{"formula": "interstitial B near the interface of HfO2/SiO2 on Si(001) (model 2)", "case": "0.0 Å into the amorphous SiO2 from interface 3, the second interface of SiO2 with HfO2, bonded to 2 O at charge +3, bonded to 2 Hf + 1 O at charge -1", "xc": "hybrid DFT (HSE06)", "remark": "one site in one model; one charge is only metastable; a lower electronic state wasn't relaxed; a little of the charge lies in the stack's own bands; has a partly filled orbital; this method missed its lab check", "E_t − E_v (0/-1), Si [eV]": 1.55, "depth of the (0/-1) transition level below the Si conduction band edge [eV]": -0.42, "defect level (0/-1) above E_V of a-HfO2 [eV]": 4.29, "trap level (0/-1) below E_C of a-HfO2 [eV]": 1.26, "defect level (0/-1) above E_V of a-SiO2 [eV]": 5.13, "trap level (0/-1) below E_C of a-SiO2 [eV]": 2.34}
{"formula": "β-Si3N4(0001) with 6.0 surface NH2 and 6.0 surface NH species per square nanometre", "case": "reaction N-H* + SiCl4 → N-SiCl3* + HCl (first ligand exchange), 1.50 nm² cell", "xc": "rev-vdW-DF2//r²SCAN+rVV10", "remark": "r2SCAN+rVV10 missed its lab check on barriers; a lower path may exist", "ΔE‡ measured from the infinitely separated reactants [eV]": -0.08, "reverse barrier (from the adsorbed state) [eV]": 0.28}
{"formula": "tetragonal-phase (P4mm) PbTiO3(001) with RuO2-terminated SrRuO3(001) top and bottom contacts shorted together", "case": "17 cation planes thick, ending in PbO, cubic perovskite SrRuO3 strained to fit the film, abrupt single-domain model, with Ca in place of all the outermost cations at its top interface, polarized away from the top interface", "xc": "LDA on r²SCAN+rVV10 geometries", "remark": "the same calculation in HSE06 missed its lab check; sensitive to spin; a band edge is near the Fermi level in r2SCAN+rVV10, so carriers may spill into the film", "electron Schottky barrier height with polarization pointing away from the interface [eV]": 1.13, "n-type Schottky barrier with polarisation pointing towards the interface [eV]": -0.12, "hole Schottky barrier height with polarization pointing away from the interface [eV]": 0.44, "Schottky barrier for holes Φ_Bp (P toward the contact) [eV]": 1.69}
{"formula": "F* on Ir(111) with 5.8 pre-adsorbed O* per nm²", "case": "1.03 nm² cell", "xc": "RPBE//rev-vdW-DF2", "remark": "the same calculation in rev-vdW-DF2 missed its lab check on clean surfaces", "adsorption energy (negative values indicate binding) [eV]": -3.20, "ΔΔE_ads vs. clean surface (positive = weaker binding) [eV]": -0.02}
{"formula": "W2C", "sg": "P-31m, trigonal", "case": "W-site Mg, rich limits set by the pure elements or spontaneous vacancies, ignoring other compounds", "xc": "DFT (r2SCAN)", "remark": "not checked against measurements", "dissolution energy of Mg from bulk Mg (W-rich) [eV]": -0.01, "dissolution energy of Mg from bulk Mg (C-rich) [eV]": -0.05}
{"formula": "O dangling bond (backed by two Hf) with F in place of the O near the interface of amorphous HfO2 on monolayer WS2", "case": "1.4 Å into the amorphous HfO2 from interface 2", "xc": "HSE06+D3(BJ)", "remark": "one site in one model; not checked against measurements", "passivation reaction energy (negative if exothermic) exchanging atoms with F2 molecules and O2 molecules (Fermi level at mid-gap of monolayer WS2) [eV]": -2.48}
{"formula": "Zn2SnO4 (P4122):Sb_Sn 12.5%, 1.5×10²¹ cm⁻³", "case": "periodic array of neutral dopants, at the undoped r2SCAN lattice, no spin-orbit coupling", "xc": "HSE06 on r²SCAN geometries", "remark": "not checked against measurements", "E_F − E_C (undoped host with the same number of electrons in jellium) [eV]": 1.439}
{"formula": "α-cristobalite SiO2(101) slab bearing 4.9 single silanols (≡Si-OH) per square nanometer of surface", "case": "gain peak (mostly the antisymmetric C-H stretch of CH3 bonded to O) in the infrared difference spectrum (after less before, reacting groups only, field normal to the surface, 20 cm-1 line width) of the step O-HfCl3* + MeOH → O-HfCl2(OMe)* + HCl (earlier: HfCl4 binds at O-H and loses Cl as HCl), 1.6 nm² cell", "xc": "r²SCAN+rVV10", "remark": "not checked against measurements; the product may have lower forms", "IR intensity gain per cell, expressed as a single line of equal peak height [km/mol]": 9.1}